- Mg3Y3Pt2Al (P31m), Hf substituting for Y, 1 in 9: MS-B86bl density of states within about 0.4 eV of the Fermi energy 0.644 states/eV per atom
- GePd5PtSi2 (Amm2): optPBE-vdW density of states within about 0.4 eV of the Fermi energy 0.229 states/eV per atom